DFT results

compound, symmetry, method, mean atomic volume [A^3/atom]
SnSi5C3Ge3, P3m1, PBE, 17